Relaxed structures from a DFT study of a free-standing (011) film of 8 cation layers cut from polar orthorhombic (Pca21) ZrO2; polar axis c, with 3 × (O replaced by NH) on each face per 38 Å² cell

They can include metastable forms, forms that only their symmetry keeps from distorting, and reference structures, such as a clean host or a free molecule. Many lattices were held, and may come from another functional. Learned potentials proposed many of the starting structures, and made any amorphous part.

A film (6 H, 6 N, 26 O and 16 Zr atoms), relaxed in r2SCAN+rVV10:
54
Lattice="5.2732 0 0 0 7.1749 0 0 0 29.5" pbc="T T F"
H 4.998 5.125 6.975
H 3.628 1.649 7.864
H 3.633 5.136 7.859
N 4.652 5.153 7.936
N 4.374 1.626 8.558
O 1.616 1.624 8.792
O 1.674 5.149 8.996
Zr 0.455 3.354 9.105
Zr 0.345 6.994 9.059
Zr 3.053 1.555 10.33
N 4.239 6.809 10.506
O 4.333 3.505 10.552
O 1.693 3.247 10.815
O 1.619 7.129 10.756
Zr 2.639 5.233 10.866
O 3.705 1.601 12.365
O 1.144 5.231 12.371
Zr 5.251 6.964 12.415
Zr 0.099 3.366 12.579
O 3.81 5.114 12.569
O 0.961 1.525 12.805
Zr 2.665 1.623 14.189
O 1.693 3.471 14.15
O 4.341 3.339 14.318
O 4.306 6.907 14.292
Zr 2.776 5.167 14.389
O 1.729 6.924 14.471
O 3.765 1.613 16.017
O 1.162 1.711 16.02
Zr 0.09 7.134 16.038
O 3.557 4.838 16.221
O 0.935 5.213 16.246
Zr 5.221 3.402 16.263
O 4.059 6.934 17.699
Zr 2.713 1.645 17.785
O 1.375 7.171 17.905
O 1.647 3.381 18.025
Zr 2.412 5.346 17.955
O 4.369 2.976 18.08
O 3.772 5.188 19.536
Zr 5.096 6.97 19.542
O 3.329 1.084 19.738
N 1.155 5.341 19.784
Zr 5.249 3.587 19.913
O 0.738 1.598 20.091
O 3.779 3.317 21.314
Zr 2.585 5.223 21.334
Zr 2.315 1.717 21.378
N 4.554 6.354 21.74
N 1.309 3.574 21.94
H 0.104 5.876 22.09
O 2.095 7.086 22.161
H 0.474 3.576 22.525
H 4.376 7.056 22.452

A film (6 H, 6 N, 26 O and 16 Zr atoms), relaxed in r2SCAN+rVV10:
54
Lattice="5.2732 0 0 0 7.1749 0 0 0 30.5" pbc="T T F"
H 4.815 5.202 6.983
H 2.205 1.723 7.808
H 3.456 5.209 7.882
N 4.476 5.224 7.947
N 1.519 1.713 8.562
O 4.281 1.694 8.847
O 1.485 5.225 9.04
Zr 0.276 3.439 9.12
Zr 0.17 7.063 9.088
Zr 2.883 1.626 10.347
N 4.005 6.845 10.518
O 4.071 3.628 10.558
O 1.382 0.099 10.767
O 1.426 3.243 10.83
Zr 2.477 5.31 10.89
O 0.919 5.307 12.306
O 3.53 1.652 12.398
Zr 5.055 7.044 12.431
Zr 5.176 3.462 12.561
O 3.59 5.185 12.601
O 0.76 1.618 12.912
Zr 2.493 1.807 14.233
O 1.468 3.63 14.205
O 4.116 3.424 14.323
O 4.38 6.764 14.368
Zr 2.704 5.283 14.511
O 1.745 7.053 14.548
O 3.774 1.593 15.968
Zr 0.104 0.041 16.123
O 1.173 1.832 16.061
Zr 5.198 3.51 16.15
O 3.561 4.936 16.296
O 0.974 5.274 16.304
Zr 2.77 1.742 17.768
O 4.088 6.998 17.845
O 1.451 0.072 17.902
O 4.532 3.031 17.964
Zr 2.427 5.408 18.037
O 1.771 3.446 18.199
O 3.807 5.058 19.609
O 3.548 1.581 19.687
Zr 5.05 7.009 19.7
N 1.167 5.437 19.907
Zr 0.076 3.493 19.952
O 0.919 1.468 20.2
Zr 2.642 5.175 21.347
Zr 2.603 1.639 21.404
O 3.967 6.946 21.46
O 1.488 3.443 21.593
N 4.022 3.377 21.735
H 4.708 3.368 22.489
N 1.678 6.98 22.573
H 0.662 6.975 22.684
H 2.069 6.945 23.517
